Simulation summary

Crystal	Space group	Case	Method	Remark	Result	lab value
CGaScY2	P4/mmm, tetragonal	-	PET-OMAD-S (machine-learned potential)	-	isotropic shear modulus μ (Hill approximation) 72.54 GPa; modulus of elasticity (Hill average) 169.3 GPa; c11 197.6 GPa; c12 24.43 GPa; c13 26.96 GPa; c33 211.4 GPa	-
AgAlBrGaS3	Cm, monoclinic	SL with (m, n) = (1, 1)	PET-OMAD-S (machine-learned potential)	-	isotropic shear modulus μ (Hill approximation) 16.59 GPa; modulus of elasticity (Hill average) 42.90 GPa; largest normal-mode wavenumber at the simulation cell's Brillouin-zone center 454.9 cm^-1; Poisson's ratio (Voigt–Reuss–Hill average) 0.293; aggregate compressional wave velocity VP 3.808 km/s; speed of sound (shear waves, polycrystal) 2.062 km/s	-
Br2F4HfRb2	C2/m, monoclinic	-	PET-MAD-S 1.6+D3(BJ) (machine-learned potential)	-	isotropic shear modulus μ (Hill approximation) 8.31 GPa; modulus of elasticity (Hill average) 21.62 GPa; largest normal-mode wavenumber at the simulation cell's Brillouin-zone center 559.6 cm^-1; Poisson's ratio (Voigt–Reuss–Hill average) 0.301; aggregate compressional wave velocity VP 2.520 km/s; speed of sound (shear waves, polycrystal) 1.345 km/s	-
Nb6InSn	Pm-3	1 + 1 superlattice	SevenNet-l3i5 (machine-learned potential)	-	isotropic shear modulus μ (Hill approximation) 42.43 GPa; modulus of elasticity (Hill average) 117.0 GPa; largest normal-mode wavenumber at the simulation cell's Brillouin-zone center 190.9 cm^-1; Poisson's ratio (Voigt–Reuss–Hill average) 0.379; aggregate compressional wave velocity VP 5.025 km/s; speed of sound (shear waves, polycrystal) 2.218 km/s	-
Ca2GeO6Si	Fm-3m, cubic	SL with (m, n) = (1, 1)	rigid-ion Morse (force field)	-	isotropic shear modulus μ (Hill approximation) 114.9 GPa; modulus of elasticity (Hill average) 294.5 GPa; Poisson's ratio (Voigt–Reuss–Hill average) 0.281; aggregate compressional wave velocity VP 9.099 km/s; speed of sound (shear waves, polycrystal) 5.020 km/s; Debye temperature (elastic) 771.0 K	-
Pb2Pd2SSe	P21, monoclinic	SL with (m, n) = (4, 4)	MACE-MPA-0 (machine-learned potential)	-	isotropic shear modulus μ (Hill approximation) 14.93 GPa; modulus of elasticity (Hill average) 41.30 GPa; Poisson's ratio (Voigt–Reuss–Hill average) 0.383; aggregate compressional wave velocity VP 2.933 km/s; speed of sound (shear waves, polycrystal) 1.278 km/s; Debye temperature (elastic) 152.6 K	-
Pt2CuAl3	Cmmm	-	PET-OMat-S (machine-learned potential)	-	isotropic shear modulus μ (Hill approximation) 43.65 GPa; modulus of elasticity (Hill average) 119.8 GPa; largest normal-mode wavenumber at the simulation cell's Brillouin-zone center 322.4 cm^-1; Poisson's ratio (Voigt–Reuss–Hill average) 0.373; aggregate compressional wave velocity VP 4.557 km/s; speed of sound (shear waves, polycrystal) 2.053 km/s	-
Fe2MnNiPt2	P4mm, tetragonal	-	MACE-MPA-0 (machine-learned potential)	not the ground state	isotropic shear modulus μ (Hill approximation) 86.87 GPa; modulus of elasticity (Hill average) 226.6 GPa; c11 308.3 GPa; c12 87.04 GPa; c13 166.5 GPa; c33 292.7 GPa	-
MnFeCo	Cmmm	1 + 1 superlattice	MEAM (force field)	-	isotropic shear modulus μ (Hill approximation) 59.87 GPa; modulus of elasticity (Hill average) 161.9 GPa; Poisson's ratio (Voigt–Reuss–Hill average) 0.352; aggregate compressional wave velocity VP 5.701 km/s; speed of sound (shear waves, polycrystal) 2.722 km/s; Debye temperature (elastic) 402.3 K	-
Hf4AgHgN2	P-6m2	1 + 1 superlattice	PET-OMAD-S (machine-learned potential)	-	isotropic shear modulus μ (Hill approximation) 64.69 GPa; modulus of elasticity (Hill average) 169.6 GPa; largest normal-mode wavenumber at the simulation cell's Brillouin-zone center 527.9 cm^-1; Poisson's ratio (Voigt–Reuss–Hill average) 0.311; aggregate compressional wave velocity VP 4.140 km/s; speed of sound (shear waves, polycrystal) 2.168 km/s	-
SSe2TeZn4	P2221, orthorhombic	SL with (m, n) = (2, 2)	Stillinger-Weber (force field)	-	isotropic shear modulus μ (Hill approximation) 33.11 GPa; modulus of elasticity (Hill average) 86.97 GPa; Poisson's ratio (Voigt–Reuss–Hill average) 0.314; aggregate compressional wave velocity VP 4.884 km/s; speed of sound (shear waves, polycrystal) 2.546 km/s; Debye temperature (elastic) 295.9 K	-
AlSb	P63/mmc, hexagonal	-	PET-OMAD-S (machine-learned potential)	-	isotropic shear modulus μ (Hill approximation) 17.15 GPa; modulus of elasticity (Hill average) 47.40 GPa; c11 94.26 GPa; c12 65.59 GPa; c13 46.13 GPa; c33 97.16 GPa	AlSb (F-43m): shear modulus = 32.5 GPa (isotropic average); AlSb (zincblende, F-43m): Young's modulus = 79.4 GPa (isotropic polycrystal average)
Ba2SSeSr2Te2	Pm, monoclinic	SL with (m, n) = (2, 2)	PET-OMat-S (machine-learned potential)	-	isotropic shear modulus μ (Hill approximation) 20.64 GPa; modulus of elasticity (Hill average) 51.50 GPa; Poisson's ratio (Voigt–Reuss–Hill average) 0.248; aggregate compressional wave velocity VP 3.667 km/s; speed of sound (shear waves, polycrystal) 2.124 km/s; Debye temperature (elastic) 210.6 K	-
TiBrClI2	Cmmm	1 + 1 superlattice	PET-OMat-S+D3(BJ) (machine-learned potential)	-	isotropic shear modulus μ (Hill approximation) 10.20 GPa; modulus of elasticity (Hill average) 25.22 GPa; Poisson's ratio (Voigt–Reuss–Hill average) 0.236	-
NbFe2Pt	P4/mmm	-	PET-OMat-S (machine-learned potential)	-	isotropic shear modulus μ (Hill approximation) 75.78 GPa; modulus of elasticity (Hill average) 181.1 GPa; c11 173.9 GPa; c12 107.1 GPa; c13 58.09 GPa; c33 126.7 GPa	-
AsCuPZr2	P3m1, trigonal	SL with (m, n) = (2, 2)	PET-MAD-S 1.6 (machine-learned potential)	-	isotropic shear modulus μ (Hill approximation) 64.04 GPa; modulus of elasticity (Hill average) 166.1 GPa; largest normal-mode wavenumber at the simulation cell's Brillouin-zone center 370.6 cm^-1; Poisson's ratio (Voigt–Reuss–Hill average) 0.296; aggregate compressional wave velocity VP 5.722 km/s; speed of sound (shear waves, polycrystal) 3.078 km/s	-
Mo2Nb3TaTi	R-3m, rhombohedral	SL with (m, n) = (2, 2)	PET-OMat-S (machine-learned potential)	-	isotropic shear modulus μ (Hill approximation) 32.26 GPa; modulus of elasticity (Hill average) 91.31 GPa; c11 217.7 GPa; c12 157.6 GPa; c13 158.4 GPa; c33 232.9 GPa	-
Y2H2ClI3	P3m1	-	MACE-MPA-0+D3(BJ) (machine-learned potential)	-	isotropic shear modulus μ (Hill approximation) 18.55 GPa; modulus of elasticity (Hill average) 45.47 GPa; c11 95.28 GPa; c12 26.87 GPa; c13 4.20 GPa; c33 31.55 GPa	-
Cd2Nb4TiZr	P-4m2, tetragonal	SL with (m, n) = (1, 1)	SevenNet-l3i5 (machine-learned potential)	-	isotropic shear modulus μ (Hill approximation) 23.52 GPa; modulus of elasticity (Hill average) 66.88 GPa; largest normal-mode wavenumber at the simulation cell's Brillouin-zone center 221.5 cm^-1; Poisson's ratio (Voigt–Reuss–Hill average) 0.422; aggregate compressional wave velocity VP 4.679 km/s; speed of sound (shear waves, polycrystal) 1.722 km/s	-
Ca2GeLaN	P4/mmm, tetragonal	-	SevenNet-0 (machine-learned potential)	-	isotropic shear modulus μ (Hill approximation) 34.51 GPa; modulus of elasticity (Hill average) 86.20 GPa; c11 96.11 GPa; c12 26.14 GPa; c13 37.80 GPa; c33 127.6 GPa	-
Mg4Co2Zn3Cd3	R-3m	1 + 1 superlattice	MACE-MPA-0 (machine-learned potential)	-	isotropic shear modulus μ (Hill approximation) 33.94 GPa; modulus of elasticity (Hill average) 87.83 GPa; c11 117.0 GPa; c12 54.08 GPa; c13 43.51 GPa; c33 123.2 GPa	-
Cl5KRbTi	Pmmm, orthorhombic	SL with (m, n) = (1, 1)	MACE-MPA-0 (machine-learned potential)	-	isotropic shear modulus μ (Hill approximation) 5.12 GPa; modulus of elasticity (Hill average) 13.83 GPa; largest normal-mode wavenumber at the simulation cell's Brillouin-zone center 307.9 cm^-1; Poisson's ratio (Voigt–Reuss–Hill average) 0.351; aggregate compressional wave velocity VP 3.091 km/s; speed of sound (shear waves, polycrystal) 1.480 km/s	-
IrRhGe2	P21/c	2 + 2 superlattice	PET-MAD-S 1.6 (machine-learned potential)	-	isotropic shear modulus μ (Hill approximation) 72.13 GPa; modulus of elasticity (Hill average) 186.8 GPa; Poisson's ratio (Voigt–Reuss–Hill average) 0.295; aggregate compressional wave velocity VP 4.589 km/s; speed of sound (shear waves, polycrystal) 2.474 km/s; Debye temperature (elastic) 329.7 K	-
CoFeGaGe	P4/mmm, tetragonal	SL with (m, n) = (2, 2)	MACE-MPA-0 (machine-learned potential)	-	isotropic shear modulus μ (Hill approximation) 62.80 GPa; modulus of elasticity (Hill average) 167.6 GPa; Poisson's ratio (Voigt–Reuss–Hill average) 0.334; aggregate compressional wave velocity VP 5.320 km/s; speed of sound (shear waves, polycrystal) 2.654 km/s; Debye temperature (elastic) 387.5 K	-